Sc-doped GaP (F-43m, 7.7×10²⁰ cm⁻³, 3.12% of Ga sites substituted), periodic array of neutral dopants, at the undoped r2SCAN lattice, no spin-orbit coupling; HSE06 on r²SCAN geometries (remark: not checked against measurements); mean energy of the third-lowest Sc d level in the conduction band (above the valence band edge) 3.19 eV; bottom of the third-lowest Sc d level in the conduction band (above the valence band edge) 3.19 eV; top of the third-lowest Sc d level in the conduction band (above the valence band edge) 3.19 eV; filling of the third-lowest Sc d level in the conduction band 0.0 %; share on Sc of the third-lowest Sc d level in the conduction band 26 %